First-principles data

| formula | symmetry | theory | result |
|---|---|---|---|
| Ti2Ru2C3 | C2/m | r2SCAN meta-GGA | frequency of the lowest Γ-point optical mode (negative values denote imaginary frequencies) 169.7 cm-1 |
| MgHgTe2 | R3m | HSE06 hybrid DFT | calculated band gap 0.99 eV |